LAK on r²SCAN geometries gives a Zn atom (bonded to 4 O at 1.97 to 2.07 Å) in amorphous InGaZnO4 (cooled at 3 K/ps) (defect-free, quenched sample 8) (remark: such values missed their lab check; a learned potential made the glass) a ⁶⁷Zn quadrupole coupling C_Q (eQV_zz/h) of 25.3 MHz.